Hf(NEt2)4 adsorbed on amorphous SiO2 with 4.1 Si-CH3 per nm², intact molecule, surface coverage 0.34 nm^-2 by r2SCAN+rVV10 (remark: one small patch, and a learned potential made the glass) → minimum non-bonding separation of adsorbate H from surface O 2.42 angstrom, largest change in d(Hf–N) from the free to the adsorbed molecule 0.037 angstrom, largest change in d(C–H) from the free to the adsorbed molecule -0.010 angstrom
C₂H₂ on a Si(100)-(2×1) slab whose dimers each hold one OH and one H, with all OH on the same side of the row, intact molecule, surface coverage 0.85 nm^-2 by r2SCAN+rVV10 (remark: at best metastable, as a reacted form is lower in r2SCAN+rVV10) → minimum non-bonding separation of adsorbate H from surface O 2.05 angstrom, largest change in d(C–H) from the free to the adsorbed molecule 0.010 angstrom, largest adsorption-induced change in C-C bond length 0.003 angstrom
Hf(MeCp)2Me(OMe) adsorbed on 4H-SiC(0001), with one OH on each top Si atom, coverage 0.56 per nm², intact by r2SCAN+rVV10 (remark: an idealized termination) → minimum non-bonding separation of adsorbate H from surface O 2.34 angstrom, largest change in d(Hf–C) from the free to the adsorbed molecule -0.013 angstrom
octamethylcyclotetrasiloxane adsorbed on hydroxylated α-Al2O3(0001), with 15.3 bridging OH per nm², coverage 0.73 per nm², intact by r2SCAN+rVV10 → minimum non-bonding separation of adsorbate H from surface O 2.20 angstrom, largest change in d(Si–C) from the free to the adsorbed molecule 0.011 angstrom
adsorbed H₂ on amorphous InGaZnO₄ at an OH coverage of 6.9 groups per nm², intact molecule, surface coverage 0.86 nm^-2 by r2SCAN+rVV10 (remark: one small patch, and a learned potential made the glass; the surface is metastable, as it has a lower form) → minimum non-bonding separation of adsorbate H from surface O 2.48 angstrom, largest adsorption-induced change in H-H bond length 0.008 angstrom
EtSH adsorbed on bare α-MoO3(010), intact molecule, surface coverage 0.77 nm^-2 by r2SCAN+rVV10 (remark: the gap nearly closes, so it's sensitive to the cell and method) → minimum non-bonding separation of adsorbate H from surface O 2.59 angstrom